DFT results

| crystal | space group | case | method | D(E) averaged from about 0.4 eV below to about 0.4 eV above EF [states/eV per atom] |
|---|---|---|---|---|
| Hf2ZrC2 | R-3m, rhombohedral | - | vdW-DF-cx | 0.494 |
| Sc2AgSi2 | P4/mbm, tetragonal | neutral antisite scandium on the silver sublattice, 30-site supercell | r2SCAN+SOC | 0.457 |
| Ba3In2Ge4 | C2/m, monoclinic | gallium substituting for germanium (next to 3 In), 1-in-12 replacement | PBEsol | 0.299 |
| Hf3Zr3CN5 | Pmm2 | - | WC | 0.270 |